First-principles data

compound  symmetry  theory  remark  calculated band gap [eV]
Na5Al(PO4)2F2  No. 147  an optimally tuned hybrid  -  9.36
Ag2AuGe2Si3P6  I-42m  hybrid DFT (HSE06)  -  0.79
Be3AlN3  No. 194  hybrid DFT (HSE06)  -  5.47
CsScP2Se6  No. 149  DD-r2SCANH with spin-orbit coupling  -  3.67
MgZnSc3SbS8  R3m  hybrid DFT (HSE06)  -  1.06
MnCuAs  No. 62  DFT (r2SCAN)  -  0.09
KPtBi  No. 198  DFT (r2SCAN)  -  0.00
SmHgW2O8  No. 2  r2SCAN+rVV10  4f levels left out  3.12
Ag6Sn7Ge3P12  No. 146  hybrid DFT (HSE06)  -  0.76
YAcO3  No. 62  hybrid DFT (HSE06)  -  5.83
SiTe2  No. 72  hybrid DFT (HSE06)  -  1.12
La2Cu2In  No. 127  DFT (r2SCAN)  -  0.00